- hexagonal BaHgGe (P63/mmc, #194): GGA-PBEsol formation energy -0.58 eV per atom
- In2SiSTe2 (I4mm): GGA-PBEsol formation energy -0.16 eV per atom
- tetragonal RhCuAl2 (P4/mmm, #123): PET-OMat-S (machine-learned potential) formation energy -0.64 eV per atom
- CaCo3SiGe3O12 (R-3): HSE formation energy -1.91 eV per atom
- LaNiGe (P63/mmc): PET-OMat-S (machine-learned potential) formation energy -0.72 eV per atom
- monoclinic YLuGe2O7 (C2, #5): BLYP (remark: doubtful: it includes the strain energy of another functional's geometry) formation energy -2.54 eV per atom
- monoclinic Bi2SnGeSb2Te8 (Pm, #6): r2SCAN+rVV10 formation energy -0.18 eV per atom
- monoclinic Co2CuPtRu2Si6 (Pm, #6): GGA-PBEsol formation energy -0.34 eV per atom
- CrCu3 (Pm-3m): r²SCAN (remark: not the ground state) formation energy 0.16 eV per atom
- rhombohedral SnPAs2 (R3m, #160): rVV10 formation energy 0.15 eV per atom
- trigonal Nb2ZrSe4Te2 (P-3m1, #164): LDA (remark: doubtful: it includes the strain energy of another functional's geometry) formation energy -0.87 eV per atom
- tetragonal ScTiRu6B (P42/mmc, #131): GGA-PBEsol formation energy -0.26 eV per atom
- trigonal ordered Mg0.5Zn0.5S (P3m1, #156): rSCAN formation energy -1.32 eV per atom
- Au4In3Sb (Cmmm): PET-OMat-S (machine-learned potential) formation energy -0.16 eV per atom
- tetragonal TiAg2Al (P4/mmm, #123): HSE formation energy -0.04 eV per atom
- monoclinic Y6ScBN8 (P2/m, #10): PET-OMAD-S (machine-learned potential) formation energy -1.35 eV per atom